TiBC [P6_3/mmc, No. 194]
functional: DFT-PBEsol
resistivity times mean free path, ρλ (in the basal plane): 6.313 10⁻¹⁶ Ω m²
resistivity times mean free path, ρλ (along c): 4.944 10⁻¹⁶ Ω m²
Poisson's ratio (Hill average): 0.225
longitudinal speed of sound in a polycrystal: 10.37 km/s
transverse speed of sound in a polycrystal: 6.173 km/s
elastic Debye temperature: 1021 K

Cd3HgZn2Te6 [Cm, No. 8], biaxially strained by +1% in the (100) plane
functional: PET-MAD-S 1.6 (machine-learned potential)
lowest optical phonon at the zone centre (negative if imaginary): 25.25 cm⁻¹

CuAgSn [P4/nmm, No. 129]
functional: r²SCAN+rVV10
density of states within about 0.2 eV of the Fermi level: 0.370 states/eV per atom

CsK2F3 [P-3m1]
functional: DFT-PBEsol
bulk modulus: 30 GPa

Cr2Ir [Cmcm, No. 63], under +2.25% shear between [100] and [010]
functional: DFT (r2SCAN)
lowest optical phonon at the zone centre (negative if imaginary): 100.2 cm⁻¹

ordered Mg0.75Zn0.25O [Imm2, No. 44], under an applied pressure of 4 GPa
functional: DFT-PBEsol
calculated band gap: 2.50 eV

MoAl [Pmma, No. 51]
functional: EAM (force field)
volume: 17.6 Å³/atom

Sr2PtAu [Amm2, No. 38]
functional: DFT (r2SCAN)
energy of formation: -0.87 eV/atom

TiTa3C2P2 [P3m1, No. 156]
functional: DFT-PBEsol
elastic constant C33: 427.9 GPa
elastic constant C44: 220.4 GPa
Poisson's ratio (Hill average): 0.227
longitudinal speed of sound in a polycrystal: 6.516 km/s
transverse speed of sound in a polycrystal: 3.872 km/s
elastic Debye temperature: 543.3 K

CaZnGa2 [R-3m, No. 166]
functional: hybrid DFT (HSE06)
bulk modulus: 48 GPa

ordered SrS0.25Se0.75 [R-3m, No. 166]
functional: hybrid DFT (HSE06)
calculated band gap: 3.12 eV

GaAlPBi [Pmm2, No. 25]
functional: DFT-PBEsol
energy of formation: -0.10 eV/atom

ordered In0.5Ga0.5YN2 [R3m, No. 160], uniaxially strained by +3.6% along [11-20]
functional: r²SCAN+D3(BJ)
remark: doubtful
mean electronic relative permittivity: 6.931
long-wavelength refractive index (mean over directions): 2.633

ordered Mg0.2Zn0.8S0.2Te0.8 [I-4, No. 82]
functional: DFT (r2SCAN)
volume: 27.4 Å³/atom

LaSbAs [P-6m2, No. 187]
functional: hybrid DFT (HSE06)
remark: doubtful: it includes the strain energy of another functional's geometry
energy of formation: -0.81 eV/atom

V4InZnC2 [P-6m2, No. 187]
functional: DFT-PBEsol
phonon-limited resistivity at 300 K: 31.3 μΩ cm